DFT results

- MnVSe3 (P21/m), +0.75% biaxial strain in the (001) plane: PBEsol+DMFT maximum long-time d-shell magnetic moment in the paramagnetic phase 3.792 μB, largest instantaneous d-electron local moment 3.929 μB
- Ag2TlFeS4 (I-4): GGA-PBEsol magnetic moment per atom 0.47 μB per atom